* reaction Rh(acac)(cod)* + O* → Rh(CH3C(O)CHC(CH2)O)(cod)* + OH* on Rh(211), acac: acetylacetonate, cod: 1,5-cyclooctadiene: optB88-vdW//rev-vdW-DF2 (remark: the same calculation in rev-vdW-DF2 missed its lab check) transition-state energy relative to the separately adsorbed reactants 1.01 eV